Computed values

Task: estimate the HSE06 result for an O vacancy near the interface of amorphous La2O3 on amorphous SiO2 (6.1 Å into the amorphous La2O3 from interface 1) (remark: one site in one model; the glass itself may hold the carrier; includes a wider rearrangement of the stack; this method missed its lab check).
Answer: (+1/0) charge transition level above the VBM of amorphous La₂O₃ 3.94 eV, (+1/-1) charge transition level above the VBM of amorphous La₂O₃ 3.94 eV and (0/-1) charge transition level above the VBM of amorphous La₂O₃ 3.94 eV